HISS gives VNbO4 (space group Cmm2) (remark: doubtful) a calculated energy gap of 1.09 eV.

r2SCAN meta-GGA predicts that Si3Ge5O16 (space group P1) has a calculated energy gap of 4.58 eV.

HSE06 hybrid DFT gives HHgOF (space group Pmn21) a calculated energy gap of 1.76 eV.

HISS gives Zn2SeTe (space group Cm) a calculated energy gap of 2.35 eV. Measurements on ZnSe0.5Te0.5 (alloy, F-43m) find a band gap of 2.3 eV.

HISS+SOC gives the (001) surface of Ba3Si2As4 (space group C2/c) (12.9 Å film) a calculated energy gap of 1.56 eV.

r²SCAN+rVV10 gives the YAg2Al (110) surface (space group Fm-3m) (9.5 Å thick layer) a calculated energy gap of 0.00 eV.

HSE06 hybrid DFT predicts that the BaY2S3 (10-10) surface (space group P-3m1) (13.8 Å thick layer) has a calculated energy gap of 0.00 eV.

DFT-LDA predicts that the (100) surface of SiSn (space group Pmna) (6.3 Å film, hydrogen-capped) has a calculated energy gap of 1.16 eV.